First-principles data

Ga8P3As3Sb2 [Amm2], Cd substituting for Ga (next to 4 As), 1 in 16
functional: HSE
remark: doubtful: it includes the strain energy of another functional's geometry
substitution energy E_sub: 1.1 eV

intermetallic Pd2Cu3Ga8 [Cmmm, No. 65], (010) face, d_slab = 12.3 Å
functional: GGA-PBEsol
calculated band gap: 0.0 eV

thallium iodide (TlI3) [Pnma, No. 62], (001) face, d_slab = 9.6 Å
functional: r²SCAN
VBM depth below vacuum: 6.4 eV

CoSi [Pnma], (100) surface, 10.6 Å film
functional: DFT-LDA
remark: doubtful: it includes the strain energy of another functional's geometry
surface energy per unit area: 3.5 J/m2

titanium vanadium indium carbide (TiV3In2C2) [P3m1, No. 156], neutral vanadium monovacancy (v_V) (site 1 of 3), 32-atom supercell
functional: HSE
average DOS within approximately ±0.4 eV of the Fermi level: 0.395 states/eV per atom

scandium titanium boride (Sc2TiB6) [P6/mmm, No. 191], (10-10) face, d_slab = 13.9 Å
functional: r²SCAN
calculated band gap: 0.0 eV

SrLaTeSe [R3m, No. 160]
functional: PET-OMat-S (machine-learned potential)
lowest ω_opt(Γ) (< 0 if imaginary): 97.50 1/cm

intermetallic Pt3Cu, (110)-oriented film, approximately 10 Å thick, {100} in cubic notation
functional: GGA-PBEsol
average DOS within approximately ±0.2 eV of the Fermi level: 1.385 states/eV per atom

Ba7Al4Ge9 [Fmm2]
functional: r²SCAN
unit-cell parameter a: 10.40 angstrom
lattice parameter b: 25.77 angstrom
c lattice constant: 8.699 angstrom

intermetallic CrRu2 [P6_3/mmc, No. 194]
functional: PBEsol+DMFT
largest persistent d-electron local moment in the paramagnet: 0.271 μ_B
largest instantaneous d-electron local moment: 2.014 μ_B
quasiparticle mass renormalization: 1.263

BaAgSbSe3 [P2_1/m, No. 11], (010) face, d_slab = 8.5 Å
functional: HSE
calculated direct band gap: 1.783 eV

indium tin antimonide (InSnSb) [P3m1, No. 156], Zn atom occupying an In lattice site (ZnIn), on 1 of 9 sublattice sites
functional: PET-MAD-S 1.6 (machine-learned potential)
substitution energy E_sub: 0.6 eV

Ag2CdSiS3Se [Cm, No. 8], (010) face, d_slab = 7.8 Å
functional: r²SCAN
calculated direct band gap: 1.945 eV

aluminum silicide (Al8Si) [I4/mmm, No. 139]
functional: HSE
average DOS within approximately ±0.4 eV of the Fermi level: 0.366 states/eV per atom

wurtz-stannite Cu2CdSiS4, Nb atom occupying a Si lattice site (NbSi), on 1 of 4 sublattice sites
functional: r²SCAN
remark: doubtful
calculated widest band gap in the vicinity of the Fermi level: 0.675 eV
experiment: undoped Cu2CdSiS4 (orthorhombic, Pmn21): band gap = 2.45 eV

rhombohedral B13C2
functional: SCAN
average DOS within approximately ±0.4 eV of the Fermi level: 0.221 states/eV per atom

FrRb2Br3 [P-3m1], (10-10) surface, 8.6 Å film
functional: r²SCAN+SOC
remark: doubtful: it includes the strain energy of another functional's geometry
surface energy per unit area: 0.3 J/m2

intermetallic Nb7Mo [I4/mmm, No. 139]
functional: r²SCAN+SOC
average DOS within approximately ±0.4 eV of the Fermi level: 1.245 states/eV per atom

Ga2AlNAs2 [Cm, No. 8]
functional: r²SCAN
minimum interatomic distance: 1.878 angstrom

Na2MnTeO6 [R3, No. 146], vanadium atom occupying a Mn lattice site, on 1 of 4 sublattice sites
functional: GGA-PBEsol
remark: doubtful: the moment doesn't fit the electron count, so bands are partly filled on this k-mesh
calculated widest band gap in the vicinity of the Fermi level: 1.177 eV
calculated energy gap between occupied and unoccupied states: 0.000 eV

yttrium lutetium aluminum nitride (Y2LuAlN) [P4/mmm, No. 123]
functional: r²SCAN
R(589 nm): 54.64 %
589 nm refractive index: 3.535
optical constant k at λ = 589 nm: 3.257
193 nm refractive index: 1.200
optical constant k at λ = 193 nm: 1.744

intermetallic MgPt2Ni [P4/mmm, No. 123], neutral antisite Ni on the Mg sublattice (NiMg), 32-atom supercell
functional: r²SCAN
average DOS within approximately ±0.4 eV of the Fermi level: 0.671 states/eV per atom
spin polarization near E_F: -44.28 %
net spin magnetization integrated over the cell: 10.52 μ_B
maximum local spin moment: 0.997 μ_B

intermetallic Au5Ag5Sn2 [C2/m, No. 12], Cd atom occupying an Au lattice site (CdAu) (next to 7 Ag, 3 Au and 2 Sn), on 1 of 15 sublattice sites
functional: DFT-LDA
remark: doubtful: it includes the strain energy of another functional's geometry
substitution energy E_sub: -0.1 eV

intermetallic Mn5FePt2Ni8 [P-1, No. 2]
functional: HSE
remark: doubtful: it includes the strain energy of another functional's geometry
energy of mixing ΔE_mix (reference states: Fe3PtNi4 and Mn3PtNi4, both in space group C2/m): 41.41 meV/atom

intermetallic Sr2PdGa3 [P-6m2, No. 187]
functional: r²SCAN-L
average DOS within approximately ±0.2 eV of the Fermi level: 0.644 states/eV per atom

Zr6CI12 [R-3, No. 148], neutral H interstitial defect (H_i), vs. pure elements, 38 atoms/cell
functional: r²SCAN
E_f: 0.3 eV

copper silicide (Cu2Si) [P-62m, No. 189]
functional: OFR2
average DOS within approximately ±0.4 eV of the Fermi level: 0.264 states/eV per atom

Cd5B3O9Cl [Cm, No. 8], neutral O monovacancy (VO) (site 2 of 5), 36-atom supercell
functional: HSE
calculated widest band gap in the vicinity of the Fermi level: 2.802 eV
calculated energy gap between occupied and unoccupied states: 2.802 eV

yttrium copper oxide (Y3CuO6) [P-1, No. 2]
functional: GGA-PBEsol
cell volume per atom: 13 A^3/atom

stannite Cu2HgGeS4 [I-42m, No. 121], Nb atom occupying a Hg lattice site (NbHg), on 1 of 5 sublattice sites
functional: r²SCAN
net spin magnetization integrated over the cell: 1 μ_B
maximum local spin moment: 0.714 μ_B

PtAuAg2 [R-3m], (11-20) surface, 4.2 Å film
functional: optB88-vdW
remark: doubtful
average DOS within approximately ±0.2 eV of the Fermi level: 0.570 states/eV per atom

PtSSe [P-3m1, No. 164], isolated sheet, number of layers: 4
functional: rev-vdW-DF2
electron affinity: 4.5 eV